compound  space group  system  theory  remark  result
Ag4HgGe2S7  Cc  Mn substituting for Ag (site 2 of 4), 1 in 8  DFT-PBEsol  doubtful: the moment doesn't fit the electron count, so bands are partly filled on this k-mesh  net spin magnetic moment per cell 4.111 μ_B; maximum site-projected spin moment 3.789 μ_B
Ni2B  I4/mcm  Te substituting for B, 1 in 8  DFT (LDA)  doubtful: it includes the strain energy of another functional's geometry  energy of substitution 4.1 eV
Hf2GeSb  R3m  neutral N interstitial, 28-atom cell, from the pure elements  DFT-PBEsol  -  ΔE_f -0.4 eV
LaZnNiGe2(100) surface  I-4m2, #119  4.1 Å thick layer  r2SCAN+rVV10  -  work function Φ 3.9 eV